Calculated properties

At the LAK on r2SCAN geometries level, an In atom (bonded to 4 O; to 5 O without the defect; 3.78 Å from the defect) at an O vacancy (charge 0; the missing O was bonded to 1 In, 1 Ga and 1 Zn; nearest metals Ga at 1.4 Å, Zn at 1.8 Å, In at 2.2 Å, Zn at 3.0 Å and In at 3.5 Å) in a-InGaZnO4 (low density, 5.24 g/cc) (remark: such values missed their lab check, which had only other elements; a learned potential made the glass) shows a quadrupole coupling C_Q of ¹¹⁵In of 193 MHz.